| Compound | Functional | Remark | 0 K bond dissociation energy [eV] |
|---|---|---|---|
| the gas-phase dissociation BHI2 → BI2 + H | CCSD(T)//ωB97X-D3(BJ) | not checked against measurements | 4.28 |
| Cl atom loss from gaseous TaF2Cl3 to form TaF2Cl2 | B2GP-PLYP-D3(BJ)//ωB97X-D3(BJ) | not checked against measurements | 4.08 |